| formula | space group | case | theory | remark | result |
|---|---|---|---|---|---|
| Ni3TcGe4 | Pm, #6 | (101) facet | RPBE | - | Ea(H2(g) dissociative adsorption, RPBE) 0.09 eV; DFT-RPBE H2 dissociation barrier relative to the adsorbed molecule 0.06 eV; RPBE transition-state energy for H2 dissociation -0.29 eV; non-dissociative H2 adsorption energy with the RPBE functional -0.35 eV; DFT-RPBE energy of side-by-side H2 dissociation products -0.33 eV |
| SnLa3N | Pm-3m, #221 | (100) facet | RPBE | - | Ea(H2(g) dissociative adsorption, RPBE) 0.08 eV; DFT-RPBE H2 dissociation barrier relative to the adsorbed molecule 0.17 eV; RPBE transition-state energy for H2 dissociation 0.08 eV; non-dissociative H2 adsorption energy with the RPBE functional -0.10 eV; DFT-RPBE energy of side-by-side H2 dissociation products -0.88 eV |
| AlCdFe3B3 | Cmcm, #63 | (010) facet | RPBE | on (010), nearest to Cd | Ea(H2(g) dissociative adsorption, RPBE) 1.72 eV; RPBE transition-state energy for H2 dissociation 1.72 eV; DFT-RPBE energy of side-by-side H2 dissociation products 0.88 eV |